Calculated properties

Formula, Space group, Case, Method, Result
PbBi2RuO6, "Pmm2, no. 25", under 8 GPa, r2SCAN, maximum first-shell Ru–neighbour separation r_max 1.996 angstrom; relative volume change -12.02 %
MoRu3, Imm2, +1.5% uniaxial strain along [001], PBEsol, maximum first-shell Ru–neighbour separation r_max 2.758 angstrom; mean transverse strain ε_trans -0.382 %
Ru5Rh, "Pmm2, no. 25", -, PBE, maximum first-shell Ru–neighbour separation r_max 2.731 angstrom
Sr2ZrRuO6, C2/m, +0.75% uniaxial strain along [100], PBEsol, maximum first-shell Ru–neighbour separation r_max 1.977 angstrom; mean transverse strain ε_trans -0.234 %
Zr2VRu3Si3, "Amm2, no. 38", -2.4% (001) biaxial strain, PBE, maximum first-shell Ru–neighbour separation r_max 3.033 angstrom; strain perpendicular to the (001) plane 2.008 %
Mo2Ru3Ag3, "Amm2, no. 38", -, PBEsol, maximum first-shell Ru–neighbour separation r_max 3.117 angstrom
Zr3WRu2Si3, Amm2, -1.5% biaxial strain in the (001) plane, PBE, maximum first-shell Ru–neighbour separation r_max 3.066 angstrom; strain perpendicular to the (001) plane 1.161 %
Ru3Pt, "Pmm2, no. 25", +1.6% strain applied along the [010] axis, PBEsol, maximum first-shell Ru–neighbour separation r_max 2.742 angstrom; mean transverse strain ε_trans -0.415 %
RuRh, "C2, no. 5", under 12 GPa, r2SCAN, maximum first-shell Ru–neighbour separation r_max 2.679 angstrom; relative volume change -3.457 %
NbRu2IrO8, "Cmm2, no. 35", +2% strain applied along the [001] axis, LDA, maximum first-shell Ru–neighbour separation r_max 2.046 angstrom; mean transverse strain ε_trans -0.803 %
Ru3Ni, "Pmmm, no. 47", -, PBEsol, maximum first-shell Ru–neighbour separation r_max 2.670 angstrom
RuCoAl, Cmcm, +3% biaxial strain in the (001) plane, PBEsol, maximum first-shell Ru–neighbour separation r_max 2.994 angstrom; strain perpendicular to the (001) plane -1.913 %